Nb1 Ni2 Sn1, film, in (110) orientation,, about 11 Å thick, with germanium in place of the outermost tin by HSE06 => calculated bandgap 0.0 eV
PtBiS in P213, (001) surface, 9.4 Å film by PBEsol => surface energy σ 0.5 J/m²
tetragonal Pd8 Ta1 in I4/mmm, tetragonal by v2-sregTM => average DOS within approximately ±0.2 eV of the Fermi level 0.765 states/eV per atom
Hf3Zr4TaN8 in P3m1, O substituting for N (site 3 of 8), 12.5% O by r2SCAN => unit-cell edge length a 3.127 angstrom, c lattice constant 22.06 angstrom, ⟨dNN⟩ (dopant site, 6-fold coordination) 2.316 angstrom, lattice volume change on a per-atom basis 0.207 %
orthorhombic Hf3 P1(010) surface in Cmcm, orthorhombic, 15.4 Å thick by HSE06 => average DOS within approximately ±0.2 eV of the Fermi level 0.636 states/eV per atom
tetragonal Bi2 Hg1 Sn2 in P4/mbm, tetragonal by r2SCAN => average DOS within approximately ±0.2 eV of the Fermi level 0.438 states/eV per atom
Co2 Si1 Ti1, film, in (110) orientation,, about 8 Å thick, with rhodium in place of the outermost cobalt by PBEsol => average distance from each atom to its closest neighbor 2.435 angstrom, geometric thickness (center to center of the outermost atoms) 6.531 angstrom, separation between a replacement atom and the closest atom in the rest of the thin film 2.441 angstrom
orthorhombic Co2 Sc2 Zn1(100) surface in Immm, orthorhombic, 9.8 Å thick by rev-vdW-DF2 => WF 4.0 eV
triclinic Cd1 Mg2 Te6 Zn3 in P1, triclinic, substitutional Au on the Mg site (site 2 of 2), 1 out of 4 by PBEsol => substitutional energy 2.2 eV
Ni5SnSe2 in I4/mmm, sheet, 1 layer by rVV10 => calculated bandgap 0.0 eV
Ta3W3Mo in R3m, (11-20) surface, 6.8 Å film by EAM (force field) => surface energy σ 2.3 J/m²
tetragonal Cd1 Cs1 Li1 Te2 in I-4m2, tetragonal by r2SCAN => calculated bandgap 2.1 eV